Bi2Te3 [R-3m], sheet, 2 layers
functional: DFT (LDA)
electron affinity: 4.75 eV
experimental value: Bi2Te3 (R-3m): electron affinity = 5.2 eV

Al<sub>3</sub>BN<sub>4</sub>, atomically thin sheet
functional: r2SCAN+D4
electron affinity: 2.14 eV